Calculated properties

At the r2SCAN+rVV10 with HSE06 band edges level, a Li-on-Sr substitution in Sr2TbAlSe5 (Cmc2_1, no. 36) (at (0, 0.12, 0), Wyckoff 4a) shows an emission bandwidth at 300 K for electron capture by a center of charge 0 of 0.37 eV. According to DFT-HSE06, the (010) face of In5As3S3 (Pmm2, no. 25) (InAs termination above InS, from the bulk band edges) has an electron affinity (EA) of 4.4 eV.